| Crystal | Space group | System | Functional | Seebeck coefficient with 10¹⁹ holes per cm³ at 600 K from the bands alone [μV/K] | Conductivity mass with 10¹⁹ holes per cm³ at 600 K [mₑ] | Complexity factor with 10¹⁹ holes per cm³ at 600 K | Peak power factor with holes at 600 K for 10 fs [μW/(cm K²)] | Peak power factor with holes at 600 K for 10 fs along the best axis [μW/(cm K²)] | Ratio of the best axis's peak power factor with holes at 600 K to the worst axis's at that doping |
|---|---|---|---|---|---|---|---|---|---|
| Sb2Te2S | R-3m | temperature: 600, bands: hse06, doping: 19 | Boltzmann transport at a constant relaxation time (r2SCAN's bands fitted to HSE06's, with spin-orbit coupling) | 267 | 0.17 | 3.8 | 51.3 | 56.0 | 1.3 |
| SrCa(O2)2 | C2 | temperature: 600, bands: hse06, doping: 19 | Boltzmann transport at a constant relaxation time (r2SCAN's bands fitted to HSE06's, with spin-orbit coupling) | 527 | 2.73 | 1.2 | 24.9 | 43.1 | 3.1 |
| β-GaS | P63/mmc | temperature: 600, bands: hse06, doping: 19 | Boltzmann transport at a constant relaxation time (r2SCAN's bands fitted to HSE06's, with spin-orbit coupling) | 370 | 0.56 | 2.0 | 16.0 | 35.3 | 5.6 |
| BeZnSi2P4 | I-4 | temperature: 600, bands: hse06, doping: 19 | Boltzmann transport at a constant relaxation time (r2SCAN's bands fitted to HSE06's, with spin-orbit coupling) | 455 | 0.52 | 5.9 | 54.0 | 54.2 | 1.0 |
| CdAlSbTe | R3m | temperature: 600, bands: hse06, doping: 19 | Boltzmann transport at a constant relaxation time (r2SCAN's bands fitted to HSE06's, with spin-orbit coupling) | 313 | 0.47 | 1.3 | 15.6 | 16.6 | 1.2 |
| ZnGeAsP | I212121 | temperature: 600, bands: hse06, doping: 19 | Boltzmann transport at a constant relaxation time (r2SCAN's bands fitted to HSE06's, with spin-orbit coupling) | 374 | 0.45 | 2.9 | 33.9 | 35.1 | 1.1 |
| Sr3P14 | P21/c | temperature: 600, bands: hse06, doping: 19 | Boltzmann transport at a constant relaxation time (r2SCAN's bands fitted to HSE06's, with spin-orbit coupling) | 555 | 3.41 | 1.1 | 19.2 | 21.9 | 1.4 |
| Rb2Te3 | Pnma | temperature: 600, bands: hse06, doping: 19 | Boltzmann transport at a constant relaxation time (r2SCAN's bands fitted to HSE06's, with spin-orbit coupling) | 481 | 1.73 | 1.3 | 16.5 | 26.1 | 9.1 |
| Zn4Se3S | P-43m | temperature: 600, bands: hse06, doping: 19 | Boltzmann transport at a constant relaxation time (r2SCAN's bands fitted to HSE06's, with spin-orbit coupling) | 409 | 0.75 | 2.0 | 26.9 | 26.9 | 1.0 |
| Cu2ZnSiTe2Se2 | C2 | temperature: 600, bands: hse06, doping: 19 | Boltzmann transport at a constant relaxation time (r2SCAN's bands fitted to HSE06's, with spin-orbit coupling) | 376 | 0.62 | 1.9 | 28.4 | 33.5 | 1.3 |
| ZnAs | Pbca | temperature: 600, bands: hse06, doping: 19 | Boltzmann transport at a constant relaxation time (r2SCAN's bands fitted to HSE06's, with spin-orbit coupling) | 309 | 0.34 | 2.0 | 13.9 | 18.6 | 1.9 |
| SrCuScTe3 | Cmcm | temperature: 600, bands: hse06, doping: 19 | Boltzmann transport at a constant relaxation time (r2SCAN's bands fitted to HSE06's, with spin-orbit coupling) | 272 | 0.40 | 1.0 | 11.7 | 15.5 | 2.4 |